Compound, Symmetry, System, Functional, Remark, Result
non-crystalline HfSiO4, -, "one H2 molecule, at rest in the lowest-energy site of one cell, centered 2.56 Å from the nearest atom of the pristine glass, shortest contact H–O 2.45 Å", r²SCAN+rVV10, a learned potential made the glass, highest harmonic frequency of the guest (host atoms fixed) 4180 cm⁻¹; 2nd highest harmonic vibrational wavenumber of the guest in the rigid glass 740 cm⁻¹; 3rd highest guest harmonic frequency in the frozen-host approximation 410 cm⁻¹; 4th highest harmonic frequency from the guest-only partial Hessian 390 cm⁻¹; 5th highest harmonic frequency from the guest-only partial Hessian 320 cm⁻¹; 6th highest harmonic frequency from the guest-only partial Hessian 280 cm⁻¹
W adatom on a free-standing 1H-MoSe2 monolayer containing a single top-layer Se vacancy, -, -, rev-vdW-DF2 on r²SCAN+rVV10 geometries, the same calculation in r2SCAN+rVV10 missed its lab check, relative energy of the permeation transition state (reference: isolated atom) -1.36 eV; energy relative to an adatom on the pristine sheet at the transition state for passing through 0.38 eV
"Si-doped tetragonal HfO2 (P42/nmc, 12.5% cation substitution) with dopants sequentially filling adjacent cation planes perpendicular to the a axis of the polar phase", -, "supercell of Hf28Si4O64, σ_ij = 0 for all components", DFT-r2SCAN, "not checked against measurements; the tetragonal cell is distorted, and is tetragonal only on average", average high-frequency dielectric constant ε_∞ 4.51
reaction Rh(hfac)(CO)2(g) + 11/2 H2(g) → Rh(s) + CF3CHO(g) + 3 CO(g) + 2 CH4(g) + 3 HF(g), -, hfac: hexafluoroacetylacetonate, optB88-vdW//rev-vdW-DF2, "this method missed its lab check, putting depositions too far uphill", "electronic energy change of the reaction, ΔE -1.01 eV; reaction free energy at 200 °C with each gas at 1 bar -2.93 eV; reaction free energy at 300 °C with each gas at 1 bar -3.44 eV; reaction free energy at 400 °C with each gas at 1 bar -3.93 eV"
clean molybdenum (110) surface, -, "reaction Mo(PhEt)2 → C16H19Mo* + H* (by C-H scission; Mo(PhEt)2 = bis(ethylbenzene)molybdenum) at a full inhibitor layer of acetylacetone (enol) (bound by Hacac → C5H7O2* + ½ H2; 3.3 per nm²), in-plane cell area 1.54 nm², pressure of the gas 10 Pa", transition-state theory on optB88-vdW//r²SCAN+rVV10, not checked against measurements; assumes that the H is carried off; with estimated vibrations, "log10(r_net / s⁻¹) per site at 150 °C, competing reactions neglected -17.2; log10(r_net / s⁻¹) per site at 250 °C, competing reactions neglected -14.4; log10(r_net / s⁻¹) per site at 350 °C, competing reactions neglected -12.4"
free-standing (111) slab of nonpolar orthorhombic (Pbcn) Hf0.5Zr0.5O2 with 2 cation layers, -, "indices based on a 4.9 × 5.7 × 5.2 Å unit cell, layered Hf/Zr ordering, bare surfaces", r²SCAN+rVV10, "not checked against measurements; the film left that phase as it relaxed, and what it became depends on the search; the k-mesh can miss a band edge", two-surface average ionization energy (IE) 7.19 eV; χ (mean of both faces) 2.62 eV; calculated energy gap (counting any surface states) 4.56 eV
"fully strained Si0.75Ge0.25(001)-(2×1) on the Si lattice, H-covered, in-plane strain −1.0%", -, "reaction H* + H* → H2(g) (recombinative desorption) at neighbouring atoms of two dimers in one row (Si-H and Si-H), 2.36 nm² slab cell", transition-state theory on ωB97M-V//r²SCAN+rVV10, r2SCAN+rVV10 missed its lab check on barriers; one random arrangement of the alloy, log10(k/s⁻¹) at 400 °C -6.8; log10(k/s⁻¹) at 600 °C -1.9; log10(k/s⁻¹) at 800 °C 1.1; log10(k/s⁻¹) at 1000 °C 3.2
"hydroxylated α-cristobalite SiO2(101) (single silanols, 4.9 OH/nm²)", -, "O atom (in C6H19GaHfN3O2; bonded to Ga and Hf) of the adsorbed product of the step Ga-O-H* + Hf(NMe2)4 → Ga-O-Hf(NMe2)3* + HNMe2 (earlier: GaMe3 binds at O-H and loses Me as CH4, then H2O replaces the grafted group's Me with OH, releasing CH4 (twice)), θ = 0.61 nm⁻²", PBEsol ΔSCF on r²SCAN+rVV10 geometries, "its lab check passed, but had no case like this; the product may have lower forms", O 1s core-electron binding energy (CEBE) from the adsorbate-free substrate's vacuum level on a scale anchored to one measured line 536.14 eV; E_B(O 1s) − E_B(substrate O 1s) -1.81 eV
CF2 on fluorinated bixbyite Y2O3(111) (3.1 bridging F/nm²), -, "coverage 0.52 per nm², reacted: split into CF (on O and Y) and F (on Y), 1 C-F bond opened", rev-vdW-DF2//r²SCAN+rVV10, not checked against measurements; other products may be lower, "energy of reactive adsorption from the gas phase, negative for exothermic adsorption -3.05 eV"
SiI4* on Si-terminated Mo3Si(110), -, -, rev-vdW-DF2, "some starts fell apart, so it may be short-lived", change in zero-point energy upon adsorption 0 eV; Bader charge on the adsorbate (net) -0.59 e; ΔΦ (after minus before adsorption) at one adsorbate per 1.35 nm² 0.30 eV; ω_max of the adsorbate (harmonic) 342 cm⁻¹
Ge(100)-(2×1):Cl with one Cl on each dimer atom, -, "etch step (*Ge)2GeCl2 + HCl(g) → (*Ge)GeCl3 + *GeH (HCl breaking the Ge-Ge back bond; once the site has reacted with 1 Cl2), lateral cell area of 1.28 nm²", r²SCAN+rVV10, not checked against measurements; includes the strain of a crowded layer, ΔE_ads before reaction (negative if bound) -0.15 eV; reaction energy from the separated reactants to the product -0.58 eV
Si at the coincidence interface of Ir(111) with Ta-terminated WC-type TaN(0001), -, "one solute atom per 1.02 nm², matched at 16:13 surface cells, rotated by 13.9°, TaN strained by 2.7% and 2.7%", RPBE, "the same calculation in r2SCAN missed its lab check; an idealized interface, with no sites tried inside the TaN; the conductor would break within itself first", "ΔW_sep per solute atom (Rice-Wang), solute on the Ir fracture surface, negative for embrittlement -0.67 eV"
"Cu2O(100) with bridging OH at an areal density of 5.6/nm², standing in for copper's native oxide", -, "reaction O-H* + Ru(tmm)(CO)3 → O-Ru(CO)3(tmm·H)* (Ru(tmm)(CO)3 = tricarbonyl(trimethylenemethane)ruthenium) at a full inhibitor layer of 3-hexyne (bound by hexyne + H* → C6H11*; 2.8 per nm²), in-plane cell area 1.43 nm², pressure of the gas 10 Pa", transition-state theory on rev-vdW-DF2//r²SCAN+rVV10, "not checked against measurements; the product can fall back, so it assumes a further step that takes 1 s; with estimated vibrations", "log10(r_net / s⁻¹) per site at 150 °C, competing reactions neglected -36.3; log10(r_net / s⁻¹) per site at 250 °C, competing reactions neglected -32.0; log10(r_net / s⁻¹) per site at 350 °C, competing reactions neglected -29.1"
interstitial N at the Σ5 (310)[001] symmetric tilt grain boundary in fluorite NiSi2, -, one solute atom per 0.92 nm², DFT-PBEsol, not checked against measurements, interstitial segregation energy from bulk NiSi2 at the lowest-energy segregation site (negative if exothermic) -1.75 eV
gaseous WClBr, -, name: bromochlorotungsten, r²SCAN-D4//ωB97X-D3(BJ), not checked against measurements; a ground state's spin is unsure; the ion may have a lower form, adiabatic electron affinity 1.89 eV; vertical detachment energy of the anion 2.17 eV
ZnInGaO4, R3m, "Mg on In's site, ordered model, charge +1, no free-carrier scattering, 1e20 defects/cm³", PBEsol (partly with r²SCAN force constants) + T-matrix and Boltzmann transport, "the same calculation in r2SCAN missed its lab check on dopants that give free carriers; the defect's scattering is probably a little low; the real, disordered material conducts heat much less well", in-plane (⊥ c) lattice thermal conductivity at room temperature 18.5 W/m·K; lattice thermal conductivity along the c axis at room temperature 14.8 W/m·K
the aqueous oxidation of the Si-Si bond of Si(OSiH3)(SiH3)2-SiH3 (a cluster model of silicon under its native oxide) by H2O2, -, "3 further explicit waters, etchant at 1 mol/L, multistep oxidation", B3LYP-D4/C-PCM, this method missed its lab check, G(top) − G(bottom) at 25 °C for the two points that set the ωB97M-V barrier 104.1 kJ mol⁻¹
cubic Cu, Fm-3m, lattice vacancy (VCu), PBEsol + dilute-defect thermodynamics with r²SCAN vibrations, "the same calculation in r2SCAN missed its lab check on diffusion in compounds, but not in pure metals", log10 c_eq (per lattice site) at 400 °C -9.0
gaseous CoOI2⁻, -, "quintet, anion of: diiodooxocobalt", ωB97X-D3(BJ), -, harmonic vibrational frequency of mode 1 of 6 (ascending order) 51 cm⁻¹; harmonic vibrational frequency of mode 2 of 6 (ascending order) 112 cm⁻¹; harmonic vibrational frequency of mode 3 of 6 (ascending order) 130 cm⁻¹; harmonic vibrational frequency of mode 4 of 6 (ascending order) 180 cm⁻¹; harmonic vibrational frequency of mode 5 of 6 (ascending order) 249 cm⁻¹; harmonic vibrational frequency of mode 6 of 6 (ascending order) 892 cm⁻¹
polar o-Hf0.5Zr0.5O2 with 6.25% of the cations replaced by Ca and 3.12% of the O sites left vacant as compensation, -, "(001) film, ε_xx = ε_yy = +2%, single SQS cell (Hf15Zr15Ca2O62)", r²SCAN+rVV10, not checked against measurements, a 5.362 Å; lattice constant b 5.146 Å; cell parameter c 5.042 Å
the gas-phase dissociative ionization e⁻ + SiCl2(OiPr) → SiCl2⁺ + OiPr + 2 e⁻, -, -, r²SCAN-D4//ωB97X-D3(BJ), not checked against measurements, thermochemical onset at 0 K 12.55 eV
Cl substituting for S in an isolated 2H-WS2 monolayer biaxially compressed by 2%, -, -, r²SCAN+rVV10 + spin-orbit coupling, such values missed their lab check, (+/0) level relative to the valence band maximum 1.08 eV; (+/0) level's depth below the conduction band minimum 0.68 eV; vacuum-aligned ε(+1/0) -4.57 eV; (0/−) level relative to the valence band maximum 1.79 eV; (0/−) level's depth below the conduction band minimum -0.03 eV; vacuum-aligned ε(0/-1) -3.86 eV
C substituting for N in free-standing single-layer h-BN, -, -, DFT-HSE06, "such sites, shapes and spins missed their lab check", "total spin moment, charge state -1 0.0 μ_B; minimum C–B distance for defect charge -1 1.46 Å; q_Bader(C), charge state -1 -2.64 e"
"dissociative attachment of a free electron to PHCl (gas phase, products PH⁻ and Cl)", -, -, r²SCAN-D4//ωB97X-D3(BJ), not checked against measurements, thermochemical onset at 0 K 2.40 eV
an O vacancy near the interface of Al2O3 on 4H-SiC(0001), -, "5.9 Å into the amorphous Al2O3 from interface 1, the Si face, (0001), of 4H-SiC against Al2O3, at a site bonded to 3 Al", DFT-HSE06, one site in one model; a metastable level; includes a wider rearrangement of the stack; not converged with the cell's size; this method missed its lab check, "+1/0 CTL referenced to the 4H-SiC VBM 1.40 eV; depth of the +1/0 charge transition level below the conduction band edge of 4H-SiC 1.73 eV; (+1/0) charge transition level above the VBM of amorphous Al2O3 3.55 eV; E_C − E_t (+1/0, a-Al2O3) 1.88 eV"
gaseous AlH2(NiPr2)⁻, -, "doublet, anion of: (diisopropylamido)dihydridoaluminium", ωB97X-D3(BJ), the ion is at best metastable, distance between the central Al atom and a coordinating H atom 1.636 Å; distance between Al and N 1.862 Å; θ(H–Al–H) 113 degrees; minimum bond angle θ(H–Al–N) 108 degrees; widest H–Al–N angle 110 degrees
β phase of the clean GaAs(001)-c(4×4) surface, -, "reaction Si2H6(g) → SiH3* + SiH3* (dissociative adsorption) at the two atoms of one dimer (bare As and bare As), dimer at the centre of its block, simulation cell of 1.28 nm²", transition-state theory on r²SCAN+rVV10, this method missed its lab check on barriers, "base-10 logarithm of the per-site rate (s⁻¹, per free site) of barrier crossing from the gas at 1 Torr and 400 °C -9.3; base-10 logarithm of the per-site rate (s⁻¹, per free site) of barrier crossing from the gas at 1 Torr and 550 °C -7.1; base-10 logarithm of the per-site rate (s⁻¹, per free site) of barrier crossing from the gas at 1 Torr and 700 °C -5.6; log10 k_ads→TS (k in s⁻¹) at 400 °C -1.3; log10 k_ads→TS (k in s⁻¹) at 550 °C 1.1; log10 k_ads→TS (k in s⁻¹) at 700 °C 2.8"
TiCl4 adsorbed at a fluorinated α-Al2O3(0001) surface carrying 5.1 singly coordinated and 5.1 bridging F atoms per nm², -, "intact molecule, surface coverage 0.73 nm^-2", ωB97M-V//r²SCAN+rVV10, not checked against measurements, "adsorption energy, negative when adsorption is favourable -0.84 eV"
reaction Al(hfac)* → Al* + hfac* on Ru(0001), -, hfac: hexafluoroacetylacetonate, rev-vdW-DF2, -, "d_TS(Al-O), breaking bond 2.76 Å; ν‡ (magnitude of the imaginary frequency, fixed slab) 72 cm⁻¹; q_Bader(ads) at the TS -0.42 e; zero-point energy correction to the forward activation energy -0.04 eV"
amorphous In-Ga-Zn oxide (In:Ga:Zn = 2:2:1), -, "O atom (bonded to 1 In and 2 Ga at 1.86 to 2.17 Å), defect-free, quenched sample 8", HSE06 on r²SCAN geometries, such values missed their lab check; a learned potential made the glass, ¹⁷O quadrupolar coupling constant C_Q 5.86 MHz
FeB-type HfSi, -, -, DFT-PBEsol, not checked against measurements, "aa component of the squared intraband plasma frequency, (ħω_p,aa)² 8.44 eV²; squared Drude plasma frequency (ħω_p)² along b 8.95 eV²; c-axis Drude plasma energy squared 8.54 eV²"
orthorhombic TiSi2, Fddd, "substitutional P impurity at the Si site (PSi), a < b < c", DFT-r2SCAN, -, point-defect relaxation volume from a 192-site supercell calculation -1.6 Å3; minimum interatomic distance between the defect atom and Ti 2.50 Å; Bader charge on the P point-defect atom -1.16 e